C dangling bond (backed by three Si, a C adatom over a second-layer C) near the interface of nitrided SiO2 on the polar faces of 4H-SiC, 0.4 Å into the amorphous SiO2 from interface 1, the Si face, (0001), of 4H-SiC against nitrided SiO2, Fermi level at the VBM of 4H-SiC, against H2 molecules by r2SCAN (remark: one site in one model; not checked against measurements) -> formation energy from the H-passivated site (charge +1) 0.17 eV, formation energy from the H-passivated site (charge 0) 2.23 eV, formation energy from the H-passivated site (charge -1) 5.00 eV
Ir(111), with a quarter layer of O in fcc hollows (2×2), surface Ir atom (bonded to 9 Ir, and to C of the adsorbate; 1.1 Å below the adsorbate-free surface's top heavy atom) beside reacted GaEt3 (split into C2H5Ga (on Ir and O), C2H5 (on O) and C2H5 (on Ir)), coverage 0.98 per nm² by PBEsol ΔSCF on r2SCAN+rVV10 geometries (remark: its lab check passed, but had no case like this; other products may be lower) -> core-level Ir 4f7/2 binding energy (from the Fermi level, calibrated to one measured line) 60.34 eV, core-level Ir 4f7/2 binding-energy shift (relative to the substrate's own line) -0.47 eV
O2 adsorbed on α-cristobalite SiO2(101) with 4.9 Si-CH3 per nm², coverage 0.61 per nm², reacted: CH3O2 (with CH3 from the surface, on Si) by rev-vdW-DF2//r2SCAN+rVV10 (remark: not checked against measurements; other products may be lower) -> reactive adsorption energy from the gas (negative if exothermic) -1.72 eV
polar Pca2₁ ZrO2 containing Ba on 6.25% of cation sites together with compensating O-site vacancies on 3.12% of O sites, (001) thin film under -2% biaxial strain, one quasirandom Zr30Ba2O62 supercell by r2SCAN+rVV10 -> density 6.177 g/cm³, effective polar phonon frequency 309 cm-1